Calculated properties

Formula, Case, Theory, Remark, Ni-O distance in the transition state (breaking bond) [Å], Magnitude of the transition state's imaginary frequency (rigid slab) [cm-1], Net Bader charge on the adsorbate in the transition state [e], Zero-point correction to the forward barrier [eV]
reaction Ni(CH3C(O)CHC(CH2)O)(acac)* → Ni(acac)* + CH3C(O)CHC(CH2)O* on Al-terminated NiAl(100), acac: acetylacetonate, rev-vdW-DF2, "the barrier may be far too high, as the path may not begin at the reactant's lowest pose", 2.73, 65, -5.14, 0.01